DFT results

Ru<sub>2</sub>As<sub>3</sub>P in #6 was studied in MVS, where its onset of strong absorption (10 per μm) equals 1.441 eV, its reflectance at 589 nm equals 43.17 %, its refractive index at 589 nm equals 4.615, its extinction coefficient at 589 nm equals 0.976, its refractive index at 193 nm equals 1.781 and its extinction coefficient at 193 nm equals 3.037.